Simulation summary

Al2Se3 (aluminum selenide) (No. 9); the Wannier-Mott model (on r2SCAN's masses and permittivity); radius of the exciton by the Wannier-Mott model: 16.9 Å; binding energy of the exciton by the Wannier-Mott model: 0.076 eV
Zn5O4Cl2 (No. 115); the Wannier-Mott model (on r2SCAN's masses and permittivity); radius of the exciton by the Wannier-Mott model: 8.4 Å; binding energy of the exciton by the Wannier-Mott model: 0.222 eV